First-principles data

| Compound | Theory | Remark | Interfacial work of separation [J m-2] |
|---|---|---|---|
| Ta$_{3}$AlC$_{2}$(0001) [P6$_{3}$/mmc]/Rb$_{2}$Te(111) [Fm$\bar{3}$m] | r²SCAN+rVV10 | this method failed a lab check: work of separation | 1.16 |